Computed values

Na₃Ce₅Cl₁₈ (sodium cerium chloride) (space group P-6) | r2SCAN+U | average QTAIM atomic volume of Na: 10.1 Å^3 | average QTAIM atomic volume of Ce: 19.0 Å^3 | average QTAIM atomic volume of Cl: 28.3 Å^3
tetragonal YOCl | r²SCAN | average QTAIM atomic volume of Y: 13.2 Å^3 | average QTAIM atomic volume of O: 12.3 Å^3 | average QTAIM atomic volume of Cl: 25.3 Å^3
LaNb(PO₄)₂(SO₄) (space group Cc) | r²SCAN | average QTAIM atomic volume of La: 20.2 Å^3 | average QTAIM atomic volume of Nb: 9.2 Å^3 | average QTAIM atomic volume of P: 2.8 Å^3 | average QTAIM atomic volume of S: 3.4 Å^3 | average QTAIM atomic volume of O: 16.9 Å^3
C₁₈H₁₈Cl₂N₂O₂ (space group P-1) | r2SCAN+rVV10 | average QTAIM atomic volume of C: 10.3 Å^3 | average QTAIM atomic volume of H: 5.3 Å^3 | average QTAIM atomic volume of O: 16.9 Å^3 | average QTAIM atomic volume of N: 14.1 Å^3 | average QTAIM atomic volume of Cl: 29.3 Å^3
Ag₈GeS₆ (space group Pna2₁) | r²SCAN | average QTAIM atomic volume of Ag: 19.3 Å^3 | average QTAIM atomic volume of Ge: 12.4 Å^3 | average QTAIM atomic volume of S: 22.5 Å^3
BaSrPd2Tl4 (space group Amm2) | r²SCAN | average QTAIM atomic volume of Ba: 27.3 Å^3 | average QTAIM atomic volume of Sr: 20.9 Å^3 | average QTAIM atomic volume of Pd: 23.6 Å^3 | average QTAIM atomic volume of Tl: 29.8 Å^3
intermetallic Mg₇Pd₂Zn₂ (space group C2/m) | r²SCAN | average QTAIM atomic volume of Mg: 8.0 Å^3 | average QTAIM atomic volume of Pd: 42.3 Å^3 | average QTAIM atomic volume of Zn: 29.8 Å^3
Cd₂InPaO₆ (cadmium indium protactinium oxide) (space group R3) | r²SCAN | average QTAIM atomic volume of Cd: 15.2 Å^3 | average QTAIM atomic volume of In: 11.7 Å^3 | average QTAIM atomic volume of Pa: 15.6 Å^3 | average QTAIM atomic volume of O: 13.6 Å^3
Rb₂CrBr₂Cl₂ (space group Cmce) | r2SCAN+U+rVV10 | average QTAIM atomic volume of Rb: 28.0 Å^3 | average QTAIM atomic volume of Cr: 11.6 Å^3 | average QTAIM atomic volume of Br: 43.0 Å^3 | average QTAIM atomic volume of Cl: 27.7 Å^3
intermetallic Ba₂PtAu (space group Fm-3m) | r²SCAN | average QTAIM atomic volume of Ba: 25.7 Å^3 | average QTAIM atomic volume of Pt: 34.6 Å^3 | average QTAIM atomic volume of Au: 32.4 Å^3
In2GaBi (space group P4/mmm) | r2SCAN+rVV10 | average QTAIM atomic volume of In: 24.2 Å^3 | average QTAIM atomic volume of Ga: 21.3 Å^3 | average QTAIM atomic volume of Bi: 31.4 Å^3
NiAl₆Ge₂ (nickel aluminum germanide) (space group P-62m) | r²SCAN | average QTAIM atomic volume of Ni: 29.5 Å^3 | average QTAIM atomic volume of Al: 9.5 Å^3 | average QTAIM atomic volume of Ge: 28.1 Å^3
Ba₃NpPu₂O₉ (barium neptunium plutonium oxide) (space group P-3m1) | r2SCAN+U | average QTAIM atomic volume of Ba: 25.3 Å^3 | average QTAIM atomic volume of Np: 15.8 Å^3 | average QTAIM atomic volume of Pu: 15.5 Å^3 | average QTAIM atomic volume of O: 15.3 Å^3
Ce₂FeIr₃Si₄ (cerium iron iridium silicide) (space group P-4m2) | r²SCAN | average QTAIM atomic volume of Ce: 18.8 Å^3 | average QTAIM atomic volume of Fe: 13.1 Å^3 | average QTAIM atomic volume of Ir: 21.6 Å^3 | average QTAIM atomic volume of Si: 12.9 Å^3
K₂HgIn₂I₆ (potassium mercury indium iodide) (space group P-1) | r2SCAN+rVV10 | average QTAIM atomic volume of K: 23.3 Å^3 | average QTAIM atomic volume of Hg: 38.1 Å^3 | average QTAIM atomic volume of In: 25.2 Å^3 | average QTAIM atomic volume of I: 54.2 Å^3
intermetallic Ni₂MnGa (space group Fm-3m) | r²SCAN | average QTAIM atomic volume of Ni: 12.6 Å^3 | average QTAIM atomic volume of Mn: 10.6 Å^3 | average QTAIM atomic volume of Ga: 12.3 Å^3
SrCuSbOSe2 (space group P21/m) | r²SCAN | average QTAIM atomic volume of Sr: 18.0 Å^3 | average QTAIM atomic volume of Cu: 14.1 Å^3 | average QTAIM atomic volume of Sb: 21.5 Å^3 | average QTAIM atomic volume of O: 15.2 Å^3 | average QTAIM atomic volume of Se: 29.3 Å^3
Na₂TcCl₂F₄ (space group C2/m) | r²SCAN | average QTAIM atomic volume of Na: 9.2 Å^3 | average QTAIM atomic volume of Tc: 11.1 Å^3 | average QTAIM atomic volume of Cl: 31.7 Å^3 | average QTAIM atomic volume of F: 16.2 Å^3
Tb2Co3Si5 (space group C2/c) | r²SCAN | average QTAIM atomic volume of Tb: 15.3 Å^3 | average QTAIM atomic volume of Co: 13.9 Å^3 | average QTAIM atomic volume of Si: 14.9 Å^3
YFe₂Si₂ (yttrium iron silicide) (space group I4/mmm) | r²SCAN | average QTAIM atomic volume of Y: 14.4 Å^3 | average QTAIM atomic volume of Fe: 13.4 Å^3 | average QTAIM atomic volume of Si: 18.4 Å^3
C₁₃H₁₈BrNO₂ (space group P-1) | r2SCAN+rVV10 | average QTAIM atomic volume of C: 9.6 Å^3 | average QTAIM atomic volume of H: 5.8 Å^3 | average QTAIM atomic volume of O: 17.4 Å^3 | average QTAIM atomic volume of N: 13.3 Å^3 | average QTAIM atomic volume of Br: 37.0 Å^3
Sb4O6I (space group C2/m) | r2SCAN+rVV10 | average QTAIM atomic volume of Sb: 19.1 Å^3 | average QTAIM atomic volume of O: 13.7 Å^3 | average QTAIM atomic volume of I: 43.1 Å^3
BiCu₂O₃ (bismuth copper oxide) (space group C2/m) | r2SCAN+U | average QTAIM atomic volume of Bi: 18.2 Å^3 | average QTAIM atomic volume of Cu: 12.7 Å^3 | average QTAIM atomic volume of O: 12.1 Å^3
MgRuAs (magnesium ruthenium arsenide) (space group P-62m) | r²SCAN | average QTAIM atomic volume of Mg: 5.4 Å^3 | average QTAIM atomic volume of Ru: 19.9 Å^3 | average QTAIM atomic volume of As: 21.4 Å^3
KLiMn(CO3)(PO4) (space group P21) | r2SCAN+U | average QTAIM atomic volume of K: 20.1 Å^3 | average QTAIM atomic volume of Li: 3.4 Å^3 | average QTAIM atomic volume of Mn: 9.1 Å^3 | average QTAIM atomic volume of C: 3.5 Å^3 | average QTAIM atomic volume of P: 2.8 Å^3 | average QTAIM atomic volume of O: 16.6 Å^3
intermetallic ScRu₃Al₂ (space group Cmmm) | r²SCAN | average QTAIM atomic volume of Sc: 9.3 Å^3 | average QTAIM atomic volume of Ru: 21.5 Å^3 | average QTAIM atomic volume of Al: 6.0 Å^3
IrPtGe₂ (iridium platinum germanide) (space group Pmc2₁) | r²SCAN | average QTAIM atomic volume of Ir: 18.4 Å^3 | average QTAIM atomic volume of Pt: 19.1 Å^3 | average QTAIM atomic volume of Ge: 13.1 Å^3
La₆CO₃N₂ (space group C2/m) | r²SCAN | average QTAIM atomic volume of La: 20.6 Å^3 | average QTAIM atomic volume of C: 18.7 Å^3 | average QTAIM atomic volume of O: 14.6 Å^3 | average QTAIM atomic volume of N: 16.5 Å^3
RbPdRhF₆ (rubidium palladium rhodium fluoride) (space group Imma) | r²SCAN | average QTAIM atomic volume of Rb: 30.4 Å^3 | average QTAIM atomic volume of Pd: 15.0 Å^3 | average QTAIM atomic volume of Rh: 12.2 Å^3 | average QTAIM atomic volume of F: 14.7 Å^3
Pd₇ZnAs₂ (palladium zinc arsenide) (space group I4/mmm) | r²SCAN | average QTAIM atomic volume of Pd: 16.8 Å^3 | average QTAIM atomic volume of Zn: 11.7 Å^3 | average QTAIM atomic volume of As: 14.6 Å^3
intermetallic Sr₂CuIn₃ (space group Fmmm) | r²SCAN | average QTAIM atomic volume of Sr: 20.7 Å^3 | average QTAIM atomic volume of Cu: 24.9 Å^3 | average QTAIM atomic volume of In: 34.7 Å^3
intermetallic La₃Ni₂Zn₂ (space group C2/m) | r²SCAN | average QTAIM atomic volume of La: 25.3 Å^3 | average QTAIM atomic volume of Ni: 18.9 Å^3 | average QTAIM atomic volume of Zn: 25.7 Å^3